{"formula": "Cu₂AlBC₂", "sg": "#187", "xc": "DFT-PBEsol", "heat of formation [eV atom⁻¹]": 0.82}